formula  theory  remark  result
InP(110) contacted by Re  r2SCAN meta-GGA  -  interface energy E_int 1.10 J/m²
vertical SiH/BiOBr heterostructure of monolayers  r2SCAN+rVV10  -  binding energy Eb 7.69 meV Å⁻²; separation between the two sheets 2.75 Å; interface dipole barrier 0.0202 eV
cubic BaSnO3(110) on top of trirutile Bi2MgO6(110)  r2SCAN+rVV10 with HSE06 band edges  -  Ev(BaSnO3) - Ev(Bi2MgO6) -0.000877 eV; Ec(BaSnO3) - Ec(Bi2MgO6) 1.51 eV
Al0.625Ga0.375N/Al0.875Ga0.125N on AlN(0001)  HSE06+SOC  this method failed a lab check: barrier for holes  Ev(Al0.625Ga0.375N) - Ev(Al0.875Ga0.125N) 0.244 eV
RuAl(110)/ML PdSe2 junction  r2SCAN+rVV10 with HSE06 band edges  the sheet didn't stay whole; this method failed a lab check: a barrier's change between two contacts, against spectra  Schottky barrier height for electrons 0.879 eV; Schottky barrier height for holes 1.37 eV
orthorhombic FeAl3Si2(001)/cubic SrS(100) stack  r2SCAN+rVV10  -  minimum atom–atom distance between film and substrate 2.28 Å; potential step due to the interface dipole 2.49 eV
cubic CsF(100) on top of orthorhombic SrN6(011), lattice match 2  r2SCAN+rVV10 with HSE06 band edges  -  Ev(CsF) - Ev(SrN6) -0.641 eV; Ec(CsF) - Ec(SrN6) 1.79 eV
cubic Ir(111) on top of wurtzite-derived Zn2PN3(100)  r2SCAN+rVV10 with HSE06 band edges  this method failed a lab check: a barrier's change between two metals on one substrate  Schottky barrier height for electrons 2.32 eV; Schottky barrier height for holes 1.90 eV
cubic Li2Se(110) on top of tetragonal Pb2ZrTiO6(100) [perovskite (110)], lattice match 2  r2SCAN+rVV10 with HSE06 band edges  -  Ev(Li2Se) - Ev(Pb2ZrTiO6) 1.30 eV
cubic SrF2(110)/rhombohedral RbNdS2(10-14) stack, lattice match 2  r2SCAN+rVV10  -  interface separation energy 0.779 J/m²; minimum atom–atom distance between film and substrate 2.42 Å; potential step due to the interface dipole -1.23 eV
Ge0.09375Si0.90625–Ge0.875Si0.125 heterointerface, pseudomorphic on Si(110)  HSE06+SOC  -  Ec(Si0.125Ge0.875) - Ec(Si0.90625Ge0.09375) 0.109 eV; Ev(Si0.90625Ge0.09375) - Ev(Si0.125Ge0.875) -0.820 eV; calculated band gap Eg of Ge0.09375Si0.90625 1.04 eV; calculated band gap Eg of Ge0.875Si0.125 0.328 eV
amorphous Ti0.5Y0.5O1.07N0.46/4H-SiC gate stack  r2SCAN with hybrid band edges  a learned potential made the glass; this method failed a lab check: barrier for electrons  ΔEc (Ti0.5Y0.5O1.07N0.46 relative to 4H-SiC) -0.449 eV
InAs/Al0.75Ga0.25Sb on In0.75Al0.25As(001)  HSE06+SOC  -  Ec(Al0.75Ga0.25Sb) - Ec(InAs) 1.20 eV; Ev(InAs) - Ev(Al0.75Ga0.25Sb) -0.375 eV; calculated band gap Eg of InAs 0.316 eV; calculated band gap Eg of Al0.75Ga0.25Sb 1.14 eV
monoclinic TaON(100)/ferroelectric orthorhombic ZrO2(100) stack  r2SCAN+rVV10  -  interface separation energy 3.05 J/m²; minimum atom–atom distance between film and substrate 2.03 Å; potential step due to the interface dipole 0.692 eV
film of Sc3Ir on amorphous HfO2  r2SCAN meta-GGA  a learned potential made the glass; this method failed a lab check: effective work function on HfO₂  effective work function (EWF) 3.38 eV
cubic ScSe(100) on top of cubic LiBr(100)  r2SCAN+rVV10 with HSE06 band edges  this method failed a lab check: a barrier's change between two metals on one substrate  Schottky barrier height for electrons 1.64 eV; Schottky barrier height for holes 4.50 eV